First-principles data

## C28H12F4N4O2S2 (No. 2), at a pressure of 4 GPa
rVV10 results
remark: doubtful: the cell isn't fully relaxed
harmonic mean of the directional hole effective masses: 0.788 m_e

## SiS2 (silicon disulfide) (No. 12)
r²SCAN results
remark: doubtful: it relaxed to a cell whose proportions differ from the given one's by over 8%
harmonic mean of the directional hole effective masses: 1.433 m_e

## BiOF (bismuth oxyfluoride) (No. 166), under +4.5% shear between [1-100] and [0001]
r2SCAN+D3(BJ) results
remark: doubtful
harmonic mean of the directional hole effective masses: 1.674 m_e

## MgSiO3 (magnesium metasilicate) (No. 14), biaxially strained by +3% in the (100) plane
r2SCAN+D3(BJ) results
harmonic mean of the directional hole effective masses: 5.642 m_e
strain energy per atom: 10.49 meV per atom
average in-plane stress (tensile positive): 4.962 GPa

## PNbO4 (No. 15)
TASK results
harmonic mean of the directional hole effective masses: 2.543 m_e
median optical excitation energy: 7.400 eV

## LaCdPSe (No. 166)
TASK results
harmonic mean of the directional hole effective masses: 0.966 m_e

## SrMg4O5 (No. 12), (001) biaxial strain, ε∥ = +4.5%, ε⊥ = 0
GGA-PBEsol results
harmonic mean of the directional hole effective masses: 0.831 m_e
strain energy per atom: 37.59 meV per atom
average in-plane stress (tensile positive): 11.01 GPa

## WMo2S6, sheet, biaxial in-plane strain ε = +1.5%
GGA-PBEsol results
harmonic mean of the directional hole effective masses: 3.820 m_e
strain energy per atom: 6.819 meV per atom
average in-plane stress (tensile positive): 2.494 N/m

## GeI2 (germanium diiodide) (No. 186), constrained to the GeAt2 lattice
DFT-LDA results
harmonic mean of the directional hole effective masses: 1.591 m_e

## NaAlSiO4 (No. 5)
r²SCAN results
harmonic mean of the directional hole effective masses: 7.927 m_e
configurational energy relative to the ordered I-4 structure containing 100% unlike pairs: 40.73 meV per atom

## Rb2PdS2 (No. 36)
r²SCAN results
remark: doubtful
harmonic mean of the directional hole effective masses: 1.512 m_e

## wolframite-type MgWO4 (P2/c), +0.5% biaxial strain in the (001) plane
r²SCAN results
remark: doubtful
harmonic mean of the directional hole effective masses: 2.512 m_e

## BeZn3Se2Te2 (No. 25)
GGA-PBEsol results
harmonic mean of the directional hole effective masses: 0.238 m_e
median optical excitation energy: 4.890 eV

## MgIn2Se2Te2 (No. 5), biaxially strained by -3.6% in the (001) plane
GGA-PBEsol results
harmonic mean of the directional hole effective masses: 0.179 m_e
strain energy per atom: 16.79 meV per atom
average in-plane stress (tensile positive): -2.415 GPa

## BaCdSeTe (No. 160)
r²SCAN results
remark: doubtful
harmonic mean of the directional hole effective masses: 0.592 m_e

## Ca4Ti3O10 (No. 139)
GGA-PBEsol results
harmonic mean of the directional hole effective masses: 1.258 m_e

## HgN3 (mercurous azide) (No. 14), at a pressure of 0.5 GPa
rev-vdW-DF2 results
harmonic mean of the directional hole effective masses: 0.720 m_e

## PbLaPSe (No. 160)
r²SCAN results
harmonic mean of the directional hole effective masses: 0.282 m_e

## Ga2SeS (No. 160), biaxially strained by -1% in the (0001) plane
r2SCAN+D4 results
harmonic mean of the directional hole effective masses: 0.428 m_e
strain energy per atom: 2.171 meV per atom
average in-plane stress (tensile positive): -1.452 GPa

## LiGaSe2 (P-4m2)
HSE results
remark: doubtful
harmonic mean of the directional hole effective masses: 0.514 m_e

## CdMn2GeO6 (No. 146)
GGA-PBEsol results
harmonic mean of the directional hole effective masses: 1.576 m_e
largest local magnetic moment (spin contribution): 4.213 Bohr magnetons

## C22H24S2 (No. 2)
HSEsol results
remark: doubtful
harmonic mean of the directional hole effective masses: 3.716 m_e

## PbMg2SeTe2 (No. 8)
GLLB-SC results
harmonic mean of the directional hole effective masses: 0.788 m_e

## Bi2O3 (bismuth oxide) (No. 186)
r²SCAN results
harmonic mean of the directional hole effective masses: 2.698 m_e

## CIAs (No. 59)
TASK results
remark: doubtful
harmonic mean of the directional hole effective masses: 2.031 m_e

## C5H8F4N2O (No. 15), biaxially strained by +0.75% in the (001) plane
r2SCAN+rVV10 results
remark: doubtful
harmonic mean of the directional hole effective masses: 7.843 m_e

## KSbF4 (C2)
mTASK results
remark: doubtful
harmonic mean of the directional hole effective masses: 4.705 m_e

## Ga2AlAs3 (Cm)
r²SCAN results
harmonic mean of the directional hole effective masses: 0.194 m_e
configurational energy relative to the ordered Cmc21 structure containing 33% unlike pairs: 0.568 meV per atom

## C14H8Se2 (No. 61)
DFT-LDA results
harmonic mean of the directional hole effective masses: 1.812 m_e

## Li2HgSnS2Se2 (No. 42)
DFT-LDA results
harmonic mean of the directional hole effective masses: 0.379 m_e
Hill shear modulus: 14.12 GPa
VRH-averaged elastic modulus E: 38.02 GPa
Hill-averaged Poisson ratio: 0.346
longitudinal sound velocity vl (polycrystalline): 3.474 km s⁻¹

## Pb4SnSe2Te3 (No. 107)
mTASK results
harmonic mean of the directional hole effective masses: 0.147 m_e

## B2PAs (No. 160), (10-10) biaxial strain, ε∥ = +2.4%, ε⊥ = 0
GLLB-SC results
harmonic mean of the directional hole effective masses: 0.263 m_e